DFT results

r2SCAN+U with independent particles and HSE06's gap, where absorption reaches 1 per μm gives monoclinic FeO in No. 15 (gap: HSE06, wavelength: 589, thickness: 500) an optical absorption edge taken at α = 1 μm⁻¹ of 3.41 eV.
r2SCAN+rVV10 with independent particles and G0W0's gap, where absorption reaches 1 per μm gives orthorhombic AlSeCl in No. 58 (gap: G0W0, wavelength: 589, thickness: 500) (remark: by direct transitions alone, 0.33 eV above the indirect gap) an optical absorption edge taken at α = 1 μm⁻¹ of 6.14 eV.
r2SCAN+U with independent particles and HSE06's gap, where absorption reaches 1 per μm predicts that monoclinic LiCoFeO3 in No. 12 (gap: HSE06, wavelength: 589, thickness: 500) (remark: by direct transitions alone, 0.61 eV above the indirect gap) has an optical absorption edge taken at α = 1 μm⁻¹ of 3.16 eV.
r2SCAN with independent particles and G0W0's gap, where absorption reaches 1 per μm predicts that monoclinic CsPH2 in No. 11 (gap: G0W0, wavelength: 589, thickness: 500) has an optical absorption edge taken at α = 1 μm⁻¹ of 4.28 eV.